Simulation summary

With rev-vdW-DF2, we obtain for an ordered monolayer of the phosphonic acid C7H9O3P (R-PO(OH)2 → RPO3H* + H*, R = benzyl, H* on a surface anion) on bare m-WO$_3$(001) surface (coverage 3.69 molecules nm⁻², 2 per surface cell) (remark: protons moved, so the layer isn't quite the equation's product) an average number of bonds to the surface of 1 per molecule and an avg. bond length, adsorbate O to substrate W of 2.17 Å.